DFT results

| compound | space group | case | functional | remark | result |
|---|---|---|---|---|---|
| anatase TiO₂(001) with a terminal hydroxyl coverage of 4.7 OH/nm² | - | reaction OH* + AcOH → OAc* + H2O (surface group's replacement), 1.28 nm² supercell | HSE06-D3(BJ)//r²SCAN+rVV10 | not checked against measurements; a higher saddle may lie on the way; the saddle covers only a later part of the step; the saddle covers only part of the step | reverse activation barrier measured from the adsorbed final state 0.01 eV |
| amorphous GaZnO_x (Ga/Zn = 1/5) | - | Ga atom (bonded to 4 O; 3.21 Å from the defect) at interstitial H (charge +1; as a hydroxyl; nearest metals Zn at 2.4 Å, Zn at 2.5 Å, Zn at 2.5 Å, Zn at 2.6 Å and Zn at 2.8 Å) | LAK on r²SCAN geometries | such values missed their lab check; a learned potential made the glass; includes a lasting rearrangement of the glass | ⁷¹Ga NMR quadrupolar coupling parameter C_Q -16.1 MHz |
| Ir | Fm-3m, no. 225 | Ir-site Re impurity at the 60° dislocation (b = 1/2⟨110⟩), b = 1/2⟨110⟩, ξ ∥ ⟨110⟩, (111) glide plane, defect repeated periodically every 8.1 Å along the line | RPBE on PBEsol geometries | the same calculation in r2SCAN missed its lab check in other metals | Eb to the dislocation, positive if attractive 0.22 eV |
| pristine GaN(10-10) | - | ordered monolayer of the phosphonic acid C8H19O3P (R-PO(OH)2 → RPO3H* + H*, R = octyl, H* on a surface anion), areal density 3.04 nm⁻², 1-molecule supercell | BEEF-vdW on rev-vdW-DF2 geometries | this kind of calculation missed its lab check; such changes were mostly too negative; protons moved, so the layer isn't quite the equation's product | Φ_coated − Φ_uncoated (step in E_vac at zero band bending) 0.66 eV |
| surface step MoO₂Br₂* + SiI₃* → MoO₂Br* + SiBrI₃* on the silicon-terminated (110) face of Mo₅Si₃ | - | - | RPBE//rev-vdW-DF2 | this method puts whole depositions too far uphill | ΔEr (each adsorbed species calculated separately) -0.60 eV |
| reactant complex of the gas-phase ligand exchange Cu(P(CH3)3)(acac) + AlCl3 → Cu(P(CH3)3)Cl + Al(acac)Cl2 | - | singlet; acac: acetylacetonate | ωB97M-V//ωB97X-D3(BJ) | not checked against measurements | H − H(separated reactants) at 298 K -214.1 kJ mol⁻¹ |
| diamond cubic Si | Fd-3m, no. 227 | pair made of a substitutional platinum impurity and a substitutional sulfur impurity, charge -2, C1 symmetry, atom: the defect's S, with 2 Si as neighbours | r²SCAN | - | highest single-atom vibrational wavenumber with all other atoms frozen 465 1/cm; single-atom vibrational frequency along the axis of intermediate stiffness with all other atoms frozen 292 1/cm; lowest principal Einstein frequency of the atom with the rest of the lattice held fixed 80 1/cm |
| reaction TaCp2(NH)* → TaCp2* + NH* on N-terminated ε-TaN(10-11) | - | - | optB88-vdW//rev-vdW-DF2 | the same calculation in rev-vdW-DF2 missed its lab check | reaction barrier measured from the adsorbed reactant 0.84 eV |